Computed values

Task: estimate the ωB97M-V//r2SCAN+rVV10 result for the reaction O-H* + Ru(EtCp)2 → O-Ru(EtCp)* + EtCpH (Ru(EtCp)2 = bis(ethylcyclopentadienyl)ruthenium) at a full inhibitor layer of CF3COOH (bound by CF3COOH + OH* → C2O2F3* + H2O; 3.4 per nm²) on amorphous SiO2 with 4.1 OH/nm² (1.45 nm² supercell) (remark: not checked against measurements; a higher saddle may lie on the way; from a constrained structure, not a true saddle; one patch of a glass that a learned potential made; the slab has a lower form).
Answer: TS energy relative to separated reactants 2.94 eV